Computed values

DFT-r2SCAN predicts that Ba2SrMgS4 (#65) (remark: doubtful) has a hole mass (harmonic mean over directions) of 0.667 m_e.

DFT-PBEsol gives Y2SnS (#166) a volume of 23.9 Å³ per atom.

DFT-r2SCAN predicts that Mo3B4 (#71) has a lowest optical phonon at the zone centre (negative if imaginary) of 86.91 cm⁻¹.

r2SCAN+D3(BJ) gives Sc2InGaS6 (Pm) a highest zone-centre vibration of the computed cell of 398.7 cm⁻¹ and an energy of mixing from ScInS3 and ScGaS3 in the P21/m structure of 9.132 meV/atom.